We ran r2SCAN on Mo Σ7 (321)[1̄11] symmetric tilt GB (bcc) containing N (one solute atom per 0.93 nm²) (remark: not checked against measurements) and found that its free-surface segregation energy from an interstitial site in bulk Mo (negative if bound) (solute at its most stable site on either fracture surface) is -2.34 eV.
We ran r2SCAN on Pt on Hf's site in HfZrO4 (Pc) (net spin 1 μB at charge -3 and 0 μB at charge -4) (remark: it has rearranged away from the named sites; one charge is never the lowest (negative U); such energies were too low in their lab check) and found that its vertical emission energy if radiative (electron capture at charge -3) is 0.16 eV and its vertical photoionization energy (electron release from charge -4) is 2.93 eV.
When the polar Pca2₁ phase of Hf₀.₅Zr₀.₅O₂ with 3.12 cat.% Mg and compensating vacancies on 1.56% of O sites (clamped to the polar phase's (111) plane at -3% biaxial strain, in its own lowest orientation, one quasi-random Zr16Hf15MgO63 cell) is calculated with HSE06 on r²SCAN+rVV10 geometries (remark: not checked against measurements), the highest filled level relative to the polar Pca21 film's (aligned at the anions) is 0.00 eV and the lowest empty level relative to the polar Pca21 film's (aligned at the anions) is 0.00 eV.
We ran HSE06 on B replacing Sc in ordered Sc₀.₁₂₅Al₀.₈₇₅N (Cm, no. 8) (an ordered alloy) (remark: this charge state isn't settled) and found that its distance from the B atom to its nearest neighbour, N (charge +2) is 1.51 Å, its displacement of the B atom from the lattice site (charge +2) is 0.54 Å, its distance from the B atom to its nearest neighbour, N (charge 0) is 1.66 Å and its displacement of the B atom from the lattice site (charge 0) is 0.07 Å.
When the reaction Ru(dmbd)(CO)3 → Ru(dmbd)(CO)2* + CO* (Ru(dmbd)(CO)3 = tricarbonyl(2,3-dimethylbutadiene)ruthenium) at a full inhibitor layer of butanethiol (bound by BuSH → C4H9S* + ½ H2; 5.6 per nm²), less one molecule per cell, on clean TiN (100) facet (1.78 nm² cell) is calculated with r²SCAN+rVV10 (remark: not checked against measurements; a spectator ligand has slipped on or left its metal; from a constrained structure, not a true saddle; its electronic state is in doubt; other bonds change too; the inhibitors move aside, over an unknown barrier; the reference layer relaxed to a lower form), the activation barrier (from the adsorbed state) is 2.72 eV.
When the undissociated 60° dislocation in BP (boron monophosphide) (F4̄3m, no. 216) (Burgers vector 1/2⟨110⟩, line along ⟨110⟩, glide plane (111), core structure: glide set, with a 5/7 ring and a single period, dipole array with cores 16 Å apart) is calculated with r2SCAN (remark: not checked against measurements), the lowest change in an atom's Voronoi volume from the bulk (at the B core) is -10.1 % and the highest change in an atom's Voronoi volume from the bulk (at the B core) is 17.4 %.
When gaseous Nb(CH3O)5 (10 Pa in 100 Pa of N2) is calculated with ωB97M(2)//PBE0-D3(BJ) (remark: not checked against measurements), the log10 of the equilibrium fraction of formula units that are monomers (100 °C) is -2.6, the log10 of the equilibrium fraction of formula units that are monomers (200 °C) is -0.4, the log10 of the equilibrium fraction of formula units that are monomers (300 °C) is 0.0 and the log10 of the equilibrium fraction of formula units that are monomers (400 °C) is 0.0.
We ran LAK ΔSCF on r²SCAN geometries on a Ru atom (bonded to 1 O at 2.17 Å, 9 Ru at 2.62 to 2.75 Å and 1 Hf at 3.57 Å; in the electrode's outer plane) in a stack of amorphous HfO2 between Ru(0001) electrodes (remark: atoms' shifts narrowly missed their lab check; one small model of the interface; the stack has a lower, rebuilt form) and found that its difference of the Ru 3d binding energy from that of gaseous RuO4 (the solid's counted from the Fermi level, and the gas's from the vacuum level) is -15.49 eV and its core-level Ru 3d binding-energy shift (relative to the mean line inside the electrode) is -0.25 eV.
We ran LAK on r²SCAN geometries on an H atom (nearest O at 0.979 and 2.42 Å; its O has Ga at 2.11 Å (which has 5 O), Ga at 2.13 Å (5 O), Ga at 2.24 Å (6 O)) at interstitial H (charge 0; as a hydroxyl; nearest metals Ga at 2.2 Å, Ga at 2.6 Å, Ga at 2.7 Å, Ga at 2.7 Å and Ga at 2.7 Å) in glassy Ga₂O₃ (remark: not checked against measurements; a learned potential made the glass; this form is never the stable one in HSE06) and found that its isotropic ¹H hyperfine coupling is -25.6 MHz, its principal ¹H hyperfine value (smallest in size) is 13.4 MHz, its principal ¹H hyperfine value (middle in size) is -41.7 MHz and its principal ¹H hyperfine value (largest in size) is -48.4 MHz.
We ran r2SCAN on Cu on W's site in W2C (P-31m) (remark: not checked against measurements) and found that its solution energy (against bulk Cu and bulk W) is 1.08 eV.
When the aqueous cleavage of the In-O bond of In(OH)2(H2O)-OSn(OH)3 (a cluster model of an oxide of In, Ga, Zn or Sn, such as IGZO or ITO) by HCl (3 further explicit waters, etchant at 1 mol/L, its parts already together, a path on which the metal first binds the new group) is calculated with ωB97M-V/C-PCM//B3LYP-D4 (remark: this method missed its lab check; includes the metal's uptake of water; the metal may hold too few waters; forms with a further bridge, which can be much lower, were left out), the Gibbs energy of the reactant complex relative to the separated reactants (25 °C) is -150.6 kJ/mol, the Gibbs energy of the first transition state relative to the separated reactants (In-Cl forms, 25 °C) is -111.5 kJ/mol, the Gibbs energy of the intermediate relative to the separated reactants (with the bond whole and a new group other than water on the metal, 25 °C) is -175.9 kJ/mol, the Gibbs energy of the second transition state relative to the separated reactants (In-O breaks, 25 °C) is -118.9 kJ/mol and the Gibbs energy of the product complex relative to the separated reactants (25 °C) is -113.2 kJ/mol.
When an antiparallel bilayer of ZrSe2 in AbC AcB stacking (under a vertical pressure of 8 GPa, sites lettered from the bottom, anions in capitals) is calculated with HSE06-D3(BJ) on r²SCAN+rVV10 geometries (remark: not checked against measurements), the electrostatic potential step (vacuum above minus below) is 52.2 mV.